Computed values

Formula	Symmetry	Case	Method	Remark	Result
indigane	Pm-3m, #221	-	WC	-	N(E) within ~0.4 eV of EF 0.123 states/eV per atom
RuCuAl4	P21/m	+3% uniaxial strain along [001], other dimensions held	DFT-PBEsol	-	N(E) within ~0.4 eV of EF 0.415 states/eV per atom; E(ε) − E(0) 8.224 meV atom⁻¹
ZrWSn2S8	C2/m	+1.12% shear strain between [010] and [001]	DFT-PBEsol	-	N(E) within ~0.4 eV of EF 0.384 states/eV per atom
MoTeO6	Pmn21	+2% biaxial strain in the (010) plane, other dimensions held	DFT-PBE	doubtful	N(E) within ~0.4 eV of EF 0.207 states/eV per atom
NbWMo2S8 (niobium tungsten molybdenum sulfide)	P3m1, #156	-	rev-vdW-DF2	doubtful	N(E) within ~0.4 eV of EF 0.185 states/eV per atom
Hf2Ta3WC6 (hafnium tantalum tungsten carbide)	Cm, #8	(001) plane strained biaxially by +2%, remaining dimensions unchanged	DFT-PBEsol	-	N(E) within ~0.4 eV of EF 0.320 states/eV per atom
Nb3Se4 (niobium selenide)	P63/m, #176	in the Nb3Te4 lattice	r2SCAN+SOC	-	N(E) within ~0.4 eV of EF 0.604 states/eV per atom
NaMg14Nb	P-6m2	-1.5% biaxial strain in the (11-20) plane	DFT-PBE	-	N(E) within ~0.4 eV of EF 0.518 states/eV per atom
ordered Hf0.5Zr1.5NbN3	P3m1, #156	(0001) plane strained biaxially by +1%, remaining dimensions unchanged	DFT-PBEsol	-	N(E) within ~0.4 eV of EF 0.381 states/eV per atom; direction-averaged in-plane stress σip (positive for tension) 6.324 GPa
ReSTe	P3m1, #156	-	DFT (LDA)	-	N(E) within ~0.4 eV of EF 0.707 states/eV per atom
TaMo2N3 (tantalum molybdenum nitride)	P-6m2, #187	+2% axial strain along [0001] at fixed cross-section	DFT-PBEsol	-	N(E) within ~0.4 eV of EF 0.414 states/eV per atom; E(ε) − E(0) 10.09 meV atom⁻¹; uniaxial stress (tension positive) 15.41 GPa
BaCuF4 (barium copper fluoride)	Cmc21, #36	-	RPBE	-	N(E) within ~0.4 eV of EF 0.334 states/eV per atom
HfTi5Si6 (hafnium titanium silicide)	Pmmm, #47	-	DFT (r2SCAN)	-	N(E) within ~0.4 eV of EF 0.538 states/eV per atom
TaMo3Se5Te3	Pm, #6	-	vdW-DF-cx	doubtful: the average over energy may be far from the value at the Fermi level itself, and can even change the other way	N(E) within ~0.4 eV of EF 0.314 states/eV per atom
intermetallic ThGa	Pnma, #62	uniaxial [001] strain of +1.5%	DFT (r2SCAN)	-	N(E) within ~0.4 eV of EF 0.826 states/eV per atom; E(ε) − E(0) 1.985 meV atom⁻¹; uniaxial stress (tension positive) 1.755 GPa
V2Pt3SSe9	P3m1, #156	-	DFT (LDA)	-	N(E) within ~0.4 eV of EF 0.494 states/eV per atom; spin polarization near the Fermi level 62.67 %; largest local magnetic moment (spin contribution) 1.496 μB
Zr5CrN6 (zirconium chromium nitride)	Pmmm, #47	-	optB88-vdW	-	N(E) within ~0.4 eV of EF 0.340 states/eV per atom; spin polarization near the Fermi level 1.47 %; largest local magnetic moment (spin contribution) 2.518 μB
Na8IrPtO8 (sodium iridium platinum oxide)	P4/m, #83	uniaxial [110] strain of +3.6%	DFT-PBEsol	doubtful: a missing or small moment may come from starting with too little spin, or none	N(E) within ~0.4 eV of EF 0.774 states/eV per atom
AlB2As3	P-6m2, #187	-	optB88-vdW	-	N(E) within ~0.4 eV of EF 0.285 states/eV per atom
intermetallic KCd13	Fm-3c, #226	-	PW91	-	N(E) within ~0.4 eV of EF 0.244 states/eV per atom
AgFeGa4Se8 (silver iron gallium selenide)	C2, #5	-	DFT-PBE	-	N(E) within ~0.4 eV of EF 0.359 states/eV per atom; spin polarization near the Fermi level -4.68 %; largest local magnetic moment (spin contribution) 3.224 μB
ZrNbCN	P4mm, #99	uniaxial [001] strain of +3%	DFT (r2SCAN)	-	N(E) within ~0.4 eV of EF 0.372 states/eV per atom; uniaxial stress (tension positive) 12.57 GPa
Nb3V3S8 (niobium vanadium sulfide)	Pm, #6	ε_biax = -1.2% in the (100) plane	WC	-	N(E) within ~0.4 eV of EF 0.467 states/eV per atom
SrHfMo2P6 (strontium hafnium molybdenum phosphide)	Pma2, #28	ε_biax = +1.5% in the (001) plane	DFT-PBE	-	N(E) within ~0.4 eV of EF 0.419 states/eV per atom
ordered PdGe0.25Si0.75	P21, #4	-	WC	-	N(E) within ~0.4 eV of EF 0.316 states/eV per atom
TaMo2ReS8	Pmm2	-	r2SCAN+D3(BJ)	-	N(E) within ~0.4 eV of EF 0.363 states/eV per atom
Hf3NbO8	P4/mmm	-	DFT-PBEsol	doubtful	N(E) within ~0.4 eV of EF 0.307 states/eV per atom
B2NP	P3m1	at 4 GPa	DFT (LDA)	-	N(E) within ~0.4 eV of EF 0.225 states/eV per atom
pyrite-type platinum diantimonide	Pa-3, #205	ε_biax = +2% in the (001) plane	DFT-PBE	-	N(E) within ~0.4 eV of EF 0.240 states/eV per atom; E(ε) − E(0) 13.12 meV atom⁻¹; direction-averaged in-plane stress σip (positive for tension) 4.216 GPa
TaCo3	R-3m	at 5 GPa	DFT (LDA)	-	N(E) within ~0.4 eV of EF 1.056 states/eV per atom
WVSe2Te2	P-6m2, #187	spins antiparallel between neighbouring (10-10) planes	rev-vdW-DF2	-	N(E) within ~0.4 eV of EF 0.536 states/eV per atom; largest local magnetic moment (spin contribution) 0.327 μB; ΔE with respect to the FM-initialized state 27.48 meV per V atom
ordered Nb0.5Ta0.5MoS4	Imm2, #44	-	PBE+D3(BJ)	-	N(E) within ~0.4 eV of EF 0.345 states/eV per atom